DFT results

A (100)-oriented surface of MgGa (Cmcm) (film thickness 9.8 Å) was studied in TM (remark: doubtful), where its density of states within about 0.2 eV of the Fermi level equals 0.332 states/eV per atom.

Within HISS, the (001) surface of Nb2Sn (I4/mmm) (4.5 Å film) is found to have a density of states within about 0.2 eV of the Fermi level of 0.963 states/eV per atom.

A (001)-oriented surface of Ag2ZnF5 (Cmcm) (film thickness 10.6 Å) was studied in HSE06 hybrid DFT, where its density of states within about 0.2 eV of the Fermi level equals 0.476 states/eV per atom.

The (101) surface of Y3Rh2Sn (P4/mmm) (9.7 Å film) was studied in r2SCAN meta-GGA, where its density of states within about 0.2 eV of the Fermi level equals 0.557 states/eV per atom.